First-principles data

Task: estimate the r²SCAN result for the (010) facet of monoclinic Rb₈ZrMo₆O₂₄ (C2/m) (top layer 2 O, then Rb₂O₂).
Answer: computed energy gap at the surface 4.08 eV

Q: What does r²SCAN give for the (110) surface of Cu2FeSiSe4 (I-42m) (ending in FeSiSe2 over Se, from the bulk band edges)?
A: The IP is 5.33 eV.